{"compound": "rhombohedral SrCaF₂", "space_group": "R3̄m, #166", "system": "(101̄0) face, 11.8 Å slab", "method": "DFT-PBEsol", "average DOS within approximately ±0.2 eV of the Fermi level [states/eV per atom]": 0.325}
{"compound": "tetragonal FeIr₃Ga₂", "space_group": "P4/mmm, #123", "system": "(101) face, 5.7 Å slab", "method": "DFT-PBEsol", "average DOS within approximately ±0.2 eV of the Fermi level [states/eV per atom]": 0.552, "spin polarisation near the Fermi level [%]": -19.06, "largest single-site spin moment (m_max) [Bohr magnetons]": 3.043}